Calculated properties

With r2SCAN+rVV10, we obtain for PdCrTe4 [C2/m] an absolute local spin moment on Cr including SOC of 2.99 μB. Calculations on K2NiNp3O12 [C2/m] with r2SCAN yield an absolute local spin moment on Ni including SOC of 1.58 μB and a net μ_spin (SOC) of 2.95 μB per formula unit. Calculations on Li2Ba2PuO6 [R-3m] with r2SCAN+U yield an absolute local spin moment on Pu including SOC of 1.96 μB. Calculations on Na2UBr6 [P-3m1] with r2SCAN+U yield an absolute local spin moment on U including SOC of 1.84 μB and a net μ_spin (SOC) of 1.90 μB per formula unit. With r2SCAN+U, we obtain for K2PbNiO4 [C2] an absolute local spin moment on Ni including SOC of 1.62 μB and a net μ_spin (SOC) of 2.00 μB per formula unit. Calculations on La12Fe6Bi [Im-3] with r2SCAN yield an absolute local spin moment on Fe including SOC of 2.32 μB and a net μ_spin (SOC) of 2.40 μB per formula unit. Calculations on Li4Eu3Bi4 [Immm] with r2SCAN+rVV10 yield an absolute local spin moment on Eu including SOC of 6.85 μB and a net μ_spin (SOC) of 20.77 μB per formula unit. With r2SCAN+U, we obtain for CaNpF6 [Fm-3m] an absolute local spin moment on Np including SOC of 2.46 μB and a net μ_spin (SOC) of 2.88 μB per formula unit. Calculations on Hf2VGa2 [P4/mbm] with r2SCAN yield an absolute local spin moment on V including SOC of 2.17 μB. With r2SCAN, we obtain for SrNiRhSb2 [P4/nmm] an absolute local spin moment on Rh including SOC of 0.35 μB and a net μ_spin (SOC) of 0.43 μB per formula unit. Calculations on AuV2O6 [P-1] with r2SCAN+U yield an absolute local spin moment on Au including SOC of 0.35 μB. Calculations on Ba2CrTaS6 [R-3m] with r2SCAN yield an absolute local spin moment on Cr including SOC of 2.62 μB. With r2SCAN+rVV10, we obtain for Tl3MnPa2S6 [C2/m] an absolute local spin moment on Mn including SOC of 4.32 μB and an absolute local spin moment on Pa including SOC of 0.83 μB. With r2SCAN+rVV10, we obtain for Pb2InPuBr8 [P2/m] an absolute local spin moment on Pu including SOC of 4.63 μB and a net μ_spin (SOC) of 4.84 μB per formula unit. With r2SCAN, we obtain for Sr2CuOsO6 [I4/m] an absolute local spin moment on Cu including SOC of 0.58 μB, an absolute local spin moment on Os including SOC of 0.77 μB and a net μ_spin (SOC) of 0.91 μB per formula unit. Calculations on CeAl2CmO6 [Imm2] with r2SCAN+U yield an absolute local spin moment on Ce including SOC of 0.93 μB, a Cm-site μ_spin magnitude (incl. SO coupling) of 6.28 μB and a net μ_spin (SOC) of 5.84 μB per formula unit. Calculations on TaVI6 [P-31m] with r2SCAN+U+rVV10 yield an absolute local spin moment on Ta including SOC of 0.51 μB, an absolute local spin moment on V including SOC of 2.54 μB and a net μ_spin (SOC) of 2.05 μB per formula unit. With r2SCAN, we obtain for ordered K0.5Li0.5PuO2 [Cmcm] an absolute local spin moment on Pu including SOC of 4.13 μB. With r2SCAN, we obtain for Y2Ag2NpS6 [C2/m] an absolute local spin moment on Np including SOC of 2.78 μB. Calculations on Ra2CdReO6 [Fm-3m] with r2SCAN yield an absolute local spin moment on Re including SOC of 0.43 μB and a net μ_spin (SOC) of 0.95 μB per formula unit. With r2SCAN+rVV10, we obtain for YbInBr4 [P2/m] an absolute local spin moment on Yb including SOC of 0.37 μB. Calculations on Sr2Mn3Sb2O2 [I4/mmm] with r2SCAN yield an absolute local spin moment on Mn including SOC of 4.00 μB. Calculations on Yb3Ir3Ga8 [Immm] with r2SCAN yield an absolute local spin moment on Yb including SOC of 0.15 μB and a net μ_spin (SOC) of 0.20 μB per formula unit. Calculations on FeNpO4 [P2_1/c] with r2SCAN+U yield an absolute local spin moment on Fe including SOC of 3.47 μB and an absolute local spin moment on Np including SOC of 0.97 μB.